Calculated properties

According to GFN1-xTB (tight binding), monoclinic WMoS2Se2 (Cm, no. 8) (+1% biaxial strain in the (100) plane, other dimensions held) has a ΔE vs. the undeformed cell of 2.197 meV per atom and an average of the two in-plane principal stresses (tension taken as positive) of 1.900 GPa.